DFT results

At the r²SCAN level, La<sub>4</sub>PtAu<sub>3</sub> (space group Pmm2) shows a 11 component of the elastic stiffness tensor in Voigt notation of 95.0 GPa, a 12 component of the elastic stiffness tensor in Voigt notation of 60.2 GPa, a 13 component of the elastic stiffness tensor in Voigt notation of 57.1 GPa, a 22 component of the elastic stiffness tensor in Voigt notation of 101 GPa, a 23 component of the elastic stiffness tensor in Voigt notation of 68.8 GPa and a 33 component of the elastic stiffness tensor in Voigt notation of 104 GPa.